First-principles data

[HSE06] Ba5Bi2OTe (P4/mmm): computed direct band gap = 0.996 eV, Hill shear modulus = 19.12 GPa, E_VRH = 47.96 GPa, C11 = 63.91 GPa, C12 = 19.72 GPa, C13 = 17.27 GPa
[PET-OMAD-S (machine-learned potential)] CHf4Mg2N (P-3m1): lowest Γ-point phonon frequency excluding acoustic modes (imaginary reported as negative) = 32.44 1/cm
[DD-r²SCANH] NaS2Sc (R-3m), -3% [11-20] uniaxial strain: computed band gap = 2.8 eV
[GW (G0W0@HSE06)] ordered In0.5Al0.5Sb (P3m1): computed direct band gap = 1.352 eV
[r2SCAN] ClK2N2 (C2/m): distance from potassium to the closest atom in its first coordination shell = 2.745 Å, d_max from K to its first coordination shell = 3.127 Å
[r2SCAN] copper aluminum ditelluride (CuAlTe2) (P4_2/m): mean atomic volume = 32 A^3/atom
[PET-OMat-S (machine-learned potential)] I3SbZn3 (Pm): K_0 = 17 GPa
[r2SCAN] Rb2AuNiF6 (Fm-3m), on the lattice of Rb2AgNiF6: magnetization M = 0.1 μB per atom
[r2SCAN] Ni3O7Zn (R-3), (0001)-plane biaxial strain: +1% (remark: doubtful): directional harmonic mean hole mass ⟨1/m_h*⟩⁻¹ = 5.273 m0
[MACE-MPA-0 (machine-learned potential)] Co2GeSi2V (P4/mmm): formation energy = -0.3 eV per atom
[LDA] CoGa2MgRh4 (P4/mmm): mean atomic volume = 13 A^3/atom
[AM05] tungsten phosphide (WP) (P6_3/mmc): density of states within about 0.2 eV of the Fermi energy = 0.737 states/eV per atom
[HSE06] CsMnSb (P4/nmm): magnetization M = 0.0 μB per atom
[r²SCAN+rVV10] BiHInRb (P3m1): Hill shear modulus = 13.96 GPa, E_VRH = 34.62 GPa, C11 = 58.29 GPa, C12 = 18.71 GPa, C13 = 12.20 GPa
[MS2] Ca2CdH6 (I4/mmm): computed band gap = 0.5 eV
[optB88-vdW] Pt5Au (P-62m), on the lattice of Pt5Cu: density of states within about 0.2 eV of the Fermi energy = 1.701 states/eV per atom
[PBEsol] tungsten bronze K2LaNb5O15, (001)-plane biaxial strain: -3.6%: directional harmonic mean hole mass ⟨1/m_h*⟩⁻¹ = 3.337 m0, ΔE vs. the undeformed cell = 39.64 meV atom⁻¹, avg. in-plane stress (+ = tension) = -13.62 GPa
[r2SCAN] CHf3N2 (C2/m), C2/m site ordering, fraction of unlike pairs = 50%: formation energy = -1.8 eV per atom
[GW (G0W0@HSE06)] CaS2C2O6F6 (R-3), -1.2% biaxial strain in the (0001) plane: computed band gap = 10.7 eV
[PET-MAD-S 1.6+D3(BJ) (machine-learned potential)] AgMo2O8Sc (P-3m1): mean atomic volume = 15 A^3/atom
[rev-vdW-DF2] ordered Mo0.25W0.75S2 (Imm2), -1% [100] uniaxial strain: mean atomic volume = 18 A^3/atom
[rev-vdW-DF2] zinc selenate (ZnSeO4) (I4_1/a), +1.5% [100] uniaxial strain: median optical transition energy = 8.250 eV
[HSE06] Al2BIn2P5 (Cm), +2.4% (010) biaxial strain, out-of-plane dimension fixed: computed direct band gap = 1.608 eV, ΔE vs. the undeformed cell = 15.74 meV atom⁻¹, avg. in-plane stress (+ = tension) = 4.994 GPa
[PET-OMat-S (machine-learned potential)] Co7Ti2 (Fmmm): formation energy = -0.2 eV per atom